crystal	space group	system	method	mean width of the phonons, as a share of their frequency, at 300 K by the Boltzmann equation in PBEsol [%]	share of the lattice thermal conductivity that is tunnelling between modes at 300 K by the Boltzmann equation in PBEsol [%]
cubic Sr₃Hg₃Sb₄	I4̄3d	temperature: 300	Boltzmann equation in PBEsol	3.40	19.23
cubic HgCd₃Se₄	P4̄3m	temperature: 300	Boltzmann equation in PBEsol	2.26	4.56
Y2Mo3O12	C2/c	temperature: 300	Boltzmann equation in PBEsol	3.49	31.84